DFT results

r2SCAN predicts that V₃CS₂ (P6₃/mmc) has an atomic volume of 12.3 Å3/atom.